{"formula": "tetragonal Nb5Ge3", "xc": "DFT (r2SCAN)", "combined compliance S11 + S12 (0 K) [1/TPa]": 2.43, "compliance coefficient S13 (0 K) [1/TPa]": -0.83, "compliance coefficient S33 (0 K) [1/TPa]": 3.84}
{"formula": "h-zirconium ruthenium phosphide", "xc": "DFT (r2SCAN)", "combined compliance S11 + S12 (0 K) [1/TPa]": 2.95, "compliance coefficient S13 (0 K) [1/TPa]": -1.43, "compliance coefficient S33 (0 K) [1/TPa]": 4.42}
{"formula": "CuIn2AsTe2", "sg": "I-4m2", "xc": "r2SCAN+rVV10", "combined compliance S11 + S12 (0 K) [1/TPa]": 15.3, "compliance coefficient S13 (0 K) [1/TPa]": -9.06, "compliance coefficient S33 (0 K) [1/TPa]": 24.2}
{"formula": "vanadium monosulfide", "sg": "P63/mmc, #194", "xc": "DFT (r2SCAN)", "combined compliance S11 + S12 (0 K) [1/TPa]": 6.83, "compliance coefficient S13 (0 K) [1/TPa]": -2.58, "compliance coefficient S33 (0 K) [1/TPa]": 7.33}
{"formula": "tetrapalladium sulfide", "sg": "P-421c, #114", "xc": "DFT (r2SCAN)", "combined compliance S11 + S12 (0 K) [1/TPa]": 5.82, "compliance coefficient S13 (0 K) [1/TPa]": -3.83, "compliance coefficient S33 (0 K) [1/TPa]": 10.3}
{"formula": "ordered Ga0.75Al0.25P", "sg": "I-42m, #121", "xc": "DFT (r2SCAN)", "combined compliance S11 + S12 (0 K) [1/TPa]": 6.82, "compliance coefficient S13 (0 K) [1/TPa]": -2.99, "compliance coefficient S33 (0 K) [1/TPa]": 9.81}
{"formula": "ilmenite-type CuVO3", "sg": "R-3, #148", "xc": "DFT (r2SCAN)", "combined compliance S11 + S12 (0 K) [1/TPa]": 2.87, "compliance coefficient S13 (0 K) [1/TPa]": -1.37, "compliance coefficient S33 (0 K) [1/TPa]": 6.17}
{"formula": "vanadyl molybdate", "sg": "P4/n, #85", "xc": "r2SCAN+U+rVV10", "combined compliance S11 + S12 (0 K) [1/TPa]": 10.6, "compliance coefficient S13 (0 K) [1/TPa]": -7.12, "compliance coefficient S33 (0 K) [1/TPa]": 39.7}